Formula  Symmetry  Case  Theory  Remark  Result
vanadium pentasulfide  #139  -  PET-OMAD-S (machine-learned potential)  -  volume per atom 28 A^3/atom
Rb2Sn2H5Br  P4/mmm  at 1 GPa  optB86b-vdW  doubtful  N(E) within ~0.2 eV of EF 0.056 states/eV per atom
Ag1 Co1 Zn2  #123  +1% biaxial strain in the (001) plane, other dimensions held  PBEsol  -  ⟨vF⟩ 4.836 10⁵ m/s
Au2 Sc1  #139  -  r2SCAN  -  N(E) within ~0.2 eV of EF 0.340 states/eV per atom; ⟨vF⟩ 6.037 10⁵ m/s
Ag1 Mo2 Pt1  #25  -  vdW-DF-cx  -  N(E) within ~0.2 eV of EF 0.569 states/eV per atom
Ag1 Nb1 S3  #146  R3 order with 75% unlike pairs  MACE-MPA-0 (machine-learned potential)  -  energy relative to the R3c ordering -40.84 meV per atom
Cu1 Ge2 O6 Sn3  #99  -  rev-vdW-DF2  -  volume per atom 16 A^3/atom
Ge2 Hf1 O8 Si1  #6  +1.6% biaxial strain in the (001) plane  r2SCANh  -  theoretical Eg^dir 3.365 eV